{"compound": "Sc2Pt10SbAs", "space_group": "I4/mmm", "method": "LDA", "remark": "doubtful: it includes the strain energy of another functional's geometry", "ScPt5Sb–ScPt5As mixing energy (P4/mmm endmembers as reference) [meV/atom]": 14.65}